Computed values

[PBEsol] ditantalum silicide (Pnma, orthorhombic), V_Si^0 center, 24-atom simulation cell: DOS near EF (about ±0.4 eV) = 0.447 states/eV per atom
[vdW-DF3-opt2] Pd3Au3Cu2(100) slab (Immm, orthorhombic), 7.8 Å thick: computed electronic band gap = 0.00 eV